DFT results

Within HSE06, oxygen vacancy near the HfO2/GaAs(110) interface (interface 1 (upper GaAs(110) against HfO2) + 2.0 Å into a-HfO2, site with 3 bonded Hf) (remark: one site in one model; this method missed its lab check) is found to have a transition level above valence band of GaAs (+1/0) of 0.51 eV, a transition level below conduction band of GaAs (+1/0) of 0.74 eV, a transition level above valence band of amorphous HfO2 (+1/0) of 3.97 eV and a transition level below conduction band of amorphous HfO2 (+1/0) of 1.58 eV.